Computed values

At the r²SCAN level, the V_Al–B complex in trinickel aluminide (Ni3Al) [#221] (B coordinated by 8 Ni) (remark: run without spin, though r2SCAN would give the crystal moments) shows a vibrational energy ħω of B in the fixed host (lowest of three modes) of 33 meV, a vibrational energy ħω of B in the fixed host (middle of three modes) of 37 meV and a vibrational energy ħω of B in the fixed host (highest of three modes) of 37 meV.